First-principles data

When TiIrSi<sub>2</sub> (titanium iridium silicide) (P4/mmm, tetragonal) is calculated with DFT (PBE), the volumetric mass density is 8.862 g/cm^3, the mean nearest-neighbor separation is 2.656 Å, the cell parameter a is 3.961 Å, the cell length c is 3.538 Å and the mean distance between the iridium site and the 12 closest atoms is 2.704 Å. We ran MACE-MPA-0 (machine-learned potential) on intermetallic PdAuAg<sub>6</sub> (P4/mmm, tetragonal) (biaxially strained by -2.4% in the (001) plane) and found that its cell volume per atom is 17 Å^3/atom. We ran PET-OMAD-S (machine-learned potential) on ZrS<sub>2</sub> (zirconium sulfide) (Fm-3m, cubic) and found that its elastic modulus C<sub>11</sub> is 195.3 GPa, its elastic modulus C<sub>12</sub> is 69.56 GPa and its elastic modulus C<sub>44</sub> is -15.04 GPa. We ran r2SCAN meta-GGA on alpha-Ga<sub>4</sub>GeO<sub>8</sub> (strained +6.75% in shear between [010] and [001]) and found that its calculated band gap is 2.9 eV.